Simulation summary

Co<sub>2</sub>AgCu<sub>2</sub>In (P3m1, No. 156) by r²SCAN (remark: doubtful: it includes the strain energy of another functional's geometry) => ΔE<sub>f</sub> 0.3 eV/atom
MnHgF2 (C2/m) by HSE => maximum site-projected spin moment 4.646 μB